Calculated properties

crystal  system  functional  remark  result
an O vacancy near the interface of amorphous HfO2 on amorphous In3GaZn2O8  0.4 Å into the amorphous HfO2 from interface 1, at a site bonded to 2 Hf + 1 In + 1 Zn  HSE06  one site in one model; includes a wider rearrangement of the stack; not converged with the cell's size; a lower structure may be missing; this method missed its lab check  transition level above valence band of amorphous In3GaZn2O8 (+2/0) 2.09 eV; transition level below conduction band of amorphous In3GaZn2O8 (+2/0) 0.17 eV; transition level above valence band of amorphous HfO2 (+2/0) 2.51 eV; transition level below conduction band of amorphous HfO2 (+2/0) 3.04 eV
interstitial hydrogen near the interface between amorphous Al2O3 and the underlying amorphous In3GaZn2O8  0.5 Å into the amorphous Al2O3 from interface 2, bonded to 1 O at charge +1, bonded to 1 In + 1 Zn at charge -1  HISS  one site in one model; a metastable level in HSE06; the same calculation in HSE06 missed its lab check  transition level above valence band of amorphous In3GaZn2O8 (0/-1) 1.59 eV